r²SCAN, with a whole hole predicts that Nd4N2Cl3 (P-3m1) has a cross-section at the first peak of the N K edge with a whole hole of 2.137 Mb, a first peak of the N K edge with a whole hole of 398.31 eV, a first inflection of the N K edge with a whole hole of 397.7 eV and a tallest peak of the N K edge with a whole hole of 398.3 eV. r²SCAN, with a whole hole predicts that orthorhombic disilicon dinitride oxide (Si2ON2) (Cmc21, #36) has a cross-section at the first peak of the N K edge with a whole hole of 2.247 Mb, a first peak of the N K edge with a whole hole of 402.84 eV, a first inflection of the N K edge with a whole hole of 402.1 eV and a tallest peak of the N K edge with a whole hole of 402.8 eV.